Calculated properties

r2SCAN with HSE06 band edges predicts that TiRu on Si(111) (remark: this method failed its lab check) has an electron barrier of 0.21 eV and a hole barrier of 0.90 eV.

r2SCAN with HSE06 band edges predicts that HfSn on CdTe(110) (remark: this method failed its lab check) has an electron barrier of 0.08 eV and a hole barrier of 1.16 eV.